First-principles data

* cubic molybdenum (Mo) (space group Im3̄m, No. 229), off-center N on the Mo site: RPBE (remark: not checked against measurements) defect formation energy relative to the lowest-energy N site 0.94 eV
* the reaction AlHCl* → AlCl* + H* on Al-terminated Al3Ti(110): optB88-vdW//rev-vdW-DF2 (remark: the same calculation in rev-vdW-DF2 missed its lab check) forward activation barrier from the adsorbed reactant 0.37 eV
* amorphous InGaZnO4 (cooled at 270 K/ps), In atom (bonded to 5 O; to 6 O without the defect; 2.54 Å from the defect) at an O vacancy (charge 0; the missing O was bonded to 2 In and 1 Ga; nearest metals Ga at 1.7 Å, In at 2.0 Å, In at 2.5 Å, Zn at 2.9 Å and In at 3.0 Å): LAK on r²SCAN geometries (remark: such values missed their lab check, which had only other elements; a learned potential made the glass) quadrupole coupling constant C_Q of ¹¹⁵In 271 MHz
* the reaction Ru(tmm)(CO)3(g) + 11/3 O3(g) → Ru(s) + 4 CO2(g) + 3 CO(g) + 3 H2O(g), tmm: trimethylenemethane: RPBE//rev-vdW-DF2 (remark: this method missed its lab check, putting depositions too far uphill) electronic energy change of the reaction, ΔE -25.97 eV, ΔrG at 200 °C, pi = 1 bar for every gas -29.55 eV, ΔrG at 300 °C, pi = 1 bar for every gas -30.30 eV, ΔrG at 400 °C, pi = 1 bar for every gas -31.03 eV
* gas-phase reaction WCl5 + SiH(OSiH3)3 → WHCl4 + SiCl(OSiH3)3, second reactant: a molecular model of a hydride; surface modeled: silica: ωB97M-V//ωB97X-D3(BJ) (remark: not checked against measurements; strong spin-orbit coupling is left out) 298 K activation enthalpy for the doublet channel measured from the separated-reactant asymptote 34.4 kJ/mol
* tetragonal Hf₀.₅Zr₀.₅O₂ in P42/nmc with Sn at 6.25% of the cation sites and uncompensated O vacancies at 1.56% of the O sites, relaxed lattice parameters and positions (zero stress), one Hf₁₅Zr₁₅Sn₂O₆₃ SQS, no configurational averaging: HSE06 on r²SCAN+rVV10 geometries (remark: not checked against measurements) calculated VBM–CBM gap (counting any defect levels) 3.99 eV
* isolated neutral Ar–Ca atom pair, b = 0 trajectory on the lowest electronic state found, as a function of relative translational energy: scalar-relativistic r²SCAN (remark: not checked against measurements) turning-point distance for a collision energy of 1 eV 2.332 angstrom, turning-point distance for a collision energy of 3 eV 2.001 angstrom, turning-point distance for a collision energy of 10 eV 1.662 angstrom, turning-point distance for a collision energy of 30 eV 1.338 angstrom, turning-point distance for a collision energy of 100 eV 0.979 angstrom, turning-point distance for a collision energy of 300 eV 0.724 angstrom
* Ga-Zn-O in the amorphous phase (Ga:Zn at. ratio 5:1), O atom (neighbours Ga at 1.84 Å (which has 4 O), Ga at 1.88 Å (3 O), Ga at 1.93 Å (5 O); 2.98 Å from the defect) at an O vacancy (charge +1; the missing O was bonded to 3 Ga; nearest metals Ga at 1.7 Å, Ga at 1.8 Å, Ga at 2.3 Å, Ga at 3.4 Å and Ga at 3.4 Å): LAK on r²SCAN geometries (remark: a learned potential made the glass; this form is never the stable one in HSE06) atomic s spin population ρs in the PAW sphere 0.008 electrons, p contribution to the atom's net spin in its projector augmented-wave (PAW) sphere 0.058 electrons
* amorphous InGaZnO_x (In/Ga/Zn molar ratio 4/1/1), O atom (bonded to 1 In, 1 Ga and 1 Zn; 3.58 Å from the defect) at interstitial H (charge +1; as a hydroxyl; nearest metals In at 2.7 Å, In at 2.8 Å, In at 2.9 Å, In at 3.0 Å and In at 3.1 Å): r2SCAN meta-GGA (remark: such values missed their lab check; a learned potential made the glass; includes a lasting rearrangement of the glass) ¹⁷O C_Q 4.24 MHz, quadrupole asymmetry parameter η 0.38
* complexation equilibrium [Zn(H₂O)₆]²⁺(aq) + C₆H₅O₇³⁻(aq) ⇌ [Zn(C₆H₅O₇)(H₂O)₃]⁻(aq) + 3 H₂O, ligand, in any protonation state: citrate: LC-ωPBE-D3(BJ)/SMD//B3LYP-D4 with no outer waters (remark: the same calculation in ωB97M-V/SMD missed its lab check; the method's mean absolute error on like measurements is 8.8 log units) base-10 logarithm of the binding constant K at 25 °C 21.0
* cubic silicon (Si) (space group Fd3̄m, No. 227), tensile loading in the [111] direction, uniaxial stress state: DFT (PBEsol) (remark: not checked against measurements) engineering strain corresponding to the ideal tensile strength 20 %
* B_Si at a Si dangling-bond site backed by three Si atoms near the Si(001)/HfO₂ interface, depth 0.6 Å in the Si, upper (001) face against HfO₂, interface 1: HSE06 hybrid DFT (remark: one site in one model; one charge is only metastable; this method missed its lab check) energy of the -1/-2 charge transition level above the valence-band maximum of silicon 1.61 eV
* a 4-atom Ir cluster on graphene, unreacted with the surface: DFT (PBEsol) (remark: the same calculation in r2SCAN+rVV10 missed its lab check) energy of the heaped or upright form less the flat-lying form -0.78 eV
* isolated neutral Ta–Au atom pair, lowest electronic state found, relative to the separated-atom limit: scalar-relativistic r²SCAN (remark: not checked against measurements; lacks spin-orbit coupling, which matters here) interaction energy ΔE_int at 1.1 Å 187.6 eV, interaction energy ΔE_int at 1.2 Å 117.2 eV, interaction energy ΔE_int at 1.3 Å 73.37 eV, interaction energy ΔE_int at 1.4 Å 45.83 eV, interaction energy ΔE_int at 1.5 Å 28.35 eV, interaction energy ΔE_int at 1.6 Å 17.12 eV
* the aqueous cleavage of the Si-Si bond of SiH2(OH)-SiH2SiH3 (a cluster model of silicon) by water, 3 further explicit waters, in pure water, direct path with no adduct: DLPNO-CCSD(T)/CBS//B3LYP-D4 plus ωB97M-V/SMD solvation (remark: this method missed its lab check; the change with temperature is unreliable) log10(k_Eyring/s⁻¹) per bond at 80 °C in pure water -4.1, log10(k_Eyring/s⁻¹) per bond at 160 °C in pure water -2.4
* gas-phase dissociation Ti(MeCp)Br3 → Ti(MeCp)Br2 + Br: ωB97M-V//ωB97X-D3(BJ) (remark: not checked against measurements) ΔE_diss(0 K) 2.68 eV
* hydrogen-passivated (2×1) reconstruction of the silicon (001) surface, outside the reaction site, reaction GeH4(g) → GeH3* + H* (dissociative adsorption) at the two atoms of one dimer (bare Ge and bare Ge), 2.36 nm² surface cell: rev-vdW-DF2//r²SCAN+rVV10 (remark: r2SCAN+rVV10 missed its lab check on barriers) activation energy from the adsorbed state 0.61 eV, transition-state energy relative to the separated reactants 0.31 eV, reverse barrier height Eb,rev 1.95 eV, Ea,overall (largest energy increase from any state to a later one) 0.61 eV
* amorphous InGaZnO_x (In/Ga/Zn molar ratio 1/2/1), O atom (bonded to 1 Ga and 2 Zn; 3.42 Å from the defect) at interstitial H (charge -1; as H on metal; nearest metals Zn at 1.6 Å, In at 2.2 Å, Ga at 2.2 Å, Ga at 3.3 Å and Zn at 3.6 Å): r2SCAN meta-GGA (remark: such values missed their lab check; a learned potential made the glass; usually not the lowest form at this charge; includes a lasting rearrangement of the glass) ¹⁷O C_Q 4.80 MHz, quadrupole asymmetry parameter η 0.75
* isolated neutral Sn–Cs atom pair, lowest-lying state found, rV(r)/(Z_1Z_2) in atomic units: scalar-relativistic r²SCAN (remark: not checked against measurements) screening function Φ(R = 2.4 Å) 9.33e-05, screening function Φ(R = 2.6 Å) 1.44e-05, screening function Φ(R = 2.8 Å) -5.51e-05, screening function Φ(R = 3 Å) -0.000101
* second transition state in the aqueous cleavage of the Si-N bond of Si(OH)-NH at a corner of the cage Si4(NH)6, whose other corners bear H (a cluster model of silicon nitride) by H3PO4, 3 further explicit waters, etchant at 1 mol/L, associative path; at this point: Si-N breaks: B3LYP-D4/C-PCM Si–N(leaving group) distance 2.377 angstrom, imaginary frequency magnitude 103 1/cm
* Cu (space group Fm-3m), interstitial Cl at the 1/2⟨110⟩ edge dislocation, Burgers vector 1/2⟨110⟩, line along ⟨112⟩, glide plane (111), one defect per 8.7 Å of line: DFT (PBEsol) Cl nearest-neighbour distance at the dislocation core 2.21 angstrom, net charge of Cl at the dislocation core from Löwdin population analysis -0.33 e, distance of the lowest-energy site from the dislocation core centre 1.3 angstrom, excess Voronoi volume of the lowest-energy site, evaluated in the undecorated dislocation core 3.1 %
* orthorhombic titanium disilicide (TiSi₂) (space group Cmcm, No. 63), Ti randomly substituted for Si, Si-site fraction 18%, overall site fraction 12.1/100: LDA on PBEsol geometries (remark: a cell changed shape, which a film might not allow) Fermi-level DOS per atom 0.57 states/(eV atom)
* isolated neutral B–C atom pair, lowest electronic state found, relative to the separated-atom limit: scalar-relativistic r²SCAN (remark: not checked against measurements) interaction energy ΔE_int at 0.05 Å 6367.2 eV, interaction energy ΔE_int at 0.07 Å 4097.9 eV, interaction energy ΔE_int at 0.1 Å 2489.9 eV, interaction energy ΔE_int at 0.125 Å 1781.9 eV, interaction energy ΔE_int at 0.15 Å 1329.2 eV, interaction energy ΔE_int at 0.2 Å 794.4 eV
* cubic nickel disilicide (NiSi₂) (space group Fm3̄m, No. 225), suspended (111)-oriented film, 2.18 nm in thickness,, 21 atomic layers thick, Si surface and Ni subsurface layers on each side, 0.78 Å apart before relaxation: r2SCAN meta-GGA relaxed interlayer distance between layers 1 and 2 from the top 0.709 angstrom, relaxed interlayer distance between layers 2 and 3 from the top 0.688 angstrom, relaxed interlayer distance between layers 3 and 4 from the top 1.592 angstrom